DFT results

1. BaLa3, (11-20)-cut slab, approximately 11 Å thick, with Sr on the outermost Ba sites: HSE near-Fermi-level density of states (DOS, window half-width ≈ 0.2 eV) 1.275 states/eV per atom
2. L12 FePd3 (Pm-3m), Pt on the Fe site, substituted fraction x = 1/8: GGA-PBEsol near-Fermi-level density of states (DOS, window half-width ≈ 0.4 eV) 1.011 states/eV per atom, DOS spin polarization near E_F -41.28 %, total spin magnetic moment of the cell 30.52 Bohr magnetons, maximum local spin moment 3.348 Bohr magnetons
3. Cu3Sn (Pm-3m), (111) face, 8.8 Å thick film: HSE near-Fermi-level density of states (DOS, window half-width ≈ 0.2 eV) 0.310 states/eV per atom
4. Ba2UZnO6 (Fm-3m), neutral O vacancy, 40-atom cell: PBEsol+U computed energy gap between occupied and unoccupied states 1.740 eV
5. AuBaO2 (R-3m), (10-10) face, 10.9 Å thick film: WC near-Fermi-level density of states (DOS, window half-width ≈ 0.2 eV) 1.506 states/eV per atom
6. InAlNSb (P3m1), neutral N vacancy, 36-atom cell: r²SCAN maximum displacement of a host atom from its unrelaxed position 0.857 Å
7. Al2Te6Zn3 (R3), neutral Zn monovacancy, periodic cell with 33 atoms: HSE computed energy gap between occupied and unoccupied states 1.278 eV
8. Zr2AuC (P63/mmc), B substituting for C, 1 in 8: r2SCAN+rVV10 near-Fermi-level density of states (DOS, window half-width ≈ 0.4 eV) 0.661 states/eV per atom
9. Ge4Pt4Y3 (C2/m): rev-vdW-DF2 near-Fermi-level density of states (DOS, window half-width ≈ 0.4 eV) 0.404 states/eV per atom
10. Al4Co2CuRu (I4/mmm): HSE03 computed VBM–CBM gap 0.00 eV
11. Zr3Se2 (I4/mmm): GGA-PBEsol formation enthalpy -1.11 eV/atom
12. Co3TaTi2 (Imma), (001) face, 17.6 Å thick film: GGA-PBEsol computed VBM–CBM gap 0.00 eV
13. Cd5HgSe6 (Cm), As on the Se site (site 4 of 6), substituted fraction x = 1/18: HISS computed energy gap between occupied and unoccupied states 0.718 eV, total spin magnetic moment of the cell 1 Bohr magnetons, maximum local spin moment 0.412 Bohr magnetons
14. CmPd3 (Pm-3m), (111) face, 7.1 Å thick film: r²SCAN (remark: not the ground state) total magnetic moment per atom 1.80 μB per atom
15. Sb2Se2Te (R3m), As on the Sb site (next to 3 Se and 3 Te), substituted fraction x = 1/14: rVV10 energy of substitution 0.33 eV
16. CuGePSe (R3m), (11-20) surface, 17.3 Å film: r2SCAN+SOC near-Fermi-level density of states (DOS, window half-width ≈ 0.2 eV) 0.133 states/eV per atom
17. BiIn3Te (P2_1/m), (010) face, 9.4 Å thick film: r²SCAN computed VBM–CBM gap 0.00 eV
18. Au8Pd3 (C2/m), Cd on the Au site (site 3 of 4), substituted fraction x = 1/24: GGA-PBEsol energy of substitution -0.71 eV
19. Al3Zn (P4/mmm), (110) face, 10.0 Å thick film: rMS-RPBEl (remark: doubtful: it includes the strain energy of another functional's geometry) specific surface energy 0.94 J m⁻²
20. TiCrAlC (P-6m2): r²SCAN formation enthalpy -0.43 eV/atom
21. ZrTiPd (P4/mmm), (110) surface, 9.0 Å film: rev-vdW-DF2 (remark: doubtful: it includes the strain energy of another functional's geometry) specific surface energy 1.98 J m⁻²
22. AsCu2PSi2Zr2 (P4mm), Fe on the Cu site, substituted fraction x = 1/8: GGA-PBEsol lattice parameter a 3.598 Å, unit cell dimension c 9.391 Å, average bond length at the dopant site (8 nearest neighbors) 2.472 Å, volumetric strain based on volume per atom -0.419 %
23. Al3MgRu2 (P4/mmm), (101) face, 11.7 Å thick film: HISS (remark: doubtful: it includes the strain energy of another functional's geometry) specific surface energy 2.37 J m⁻²
24. Cs2RbMnO4 (Imm2): MACE-MPA-0 (machine-learned potential) lowest q = 0 optical phonon frequency ν_opt (minus sign if imaginary) 34.71 1/cm